Q: What does r²SCAN+rVV10 give for NpSe4Tl3 (C2/c, #15)?
A: The 4p-projected electron count per Se site in the occupied bands is 4.4 and the occupied Se 4p band center relative to the valence band maximum is -2.32 eV.

Q: What does r2SCAN meta-GGA give for IrSc3Zn2 (Cmmm, #65)?
A: The L* (CIELAB colour) is 74, the a* coordinate in CIELAB color space is 3, the colour coordinate b* is 3 and the C* is 5.

Q: What does r²SCAN + spin-orbit coupling give for BeS4Zn3 (R3m, #160)?
A: The r²SCAN bandgap including SOC is 3.15 eV.

Task: estimate the r2SCAN meta-GGA result for IrIn3Sn (C2/m).
Answer: interband ε2 at 0.5 eV 79, interband ε2 at 0.75 eV 59, interband ε2 at 1 eV 45, interband ε2 at 1.25 eV 37, interband ε2 at 1.5 eV 27 and interband ε2 at 2 eV 17

Q: What does r2SCAN meta-GGA give for Sc2Mn3Ir (C2/m)?
A: The elastic constant C44 is 76.6 GPa, the elastic constant C55 is 78.6 GPa, the elastic constant C66 is 58.5 GPa, the elastic constant C15 is -12.1 GPa, the elastic constant C25 is 16.8 GPa and the elastic constant C35 is 0.7 GPa.

Task: estimate the HSE06 hybrid DFT result for C6H17Ag2N3O5S2 (P21, #4).
Answer: calculated energy gap 3.4 eV

Task: estimate the r2SCAN meta-GGA result for Fe4Si2Zr (Pnnm, #58).
Answer: formation energy -0.4 eV per atom

Q: What does r2SCAN meta-GGA give for BaIn2SnZn (Imm2, #44)?
A: The mean Bader basin volume V_Bader of Ba is 28.8 Å³, the mean Bader basin volume V_Bader of Zn is 20.9 Å³, the mean Bader basin volume V_Bader of In is 28.8 Å³ and the mean Bader basin volume V_Bader of Sn is 31.5 Å³.

Q: What does r2SCAN meta-GGA give for Ca3Mg4Si4 (Immm, #71)?
A: The elastic constant C44 is 46.6 GPa, the elastic constant C55 is 39.0 GPa and the elastic constant C66 is 57.2 GPa.

Task: estimate the r2SCAN meta-GGA result for NiYZn (Pmma, #51).
Answer: width of the hyperbolic frequency range 0.00 eV and average interband contribution to Im(ε) in the 800–2500 nm range 45

Task: estimate the r2SCAN meta-GGA result for AsCu2LiSe4 (I-42m, #121).
Answer: energy separation between the two highest valence bands 0.00 eV

Q: What does r²SCAN+rVV10 give for As5AuLa6 (C2/m, #12)?
A: The NN La–As separation is 2.98 Å and the NN La–Au separation is 3.19 Å.